Q: What does LDA against the same mixture relaxed again give for palmierite-type Ba3Nb2O8 (compare: mixture)?
A: The formation energy with respect to competing phases (LDA) is 74 meV/atom.

Q: What does LDA against the same mixture relaxed again give for Ti4N5 in I4/m (compare: mixture)?
A: The formation energy with respect to competing phases (LDA) is 65 meV/atom.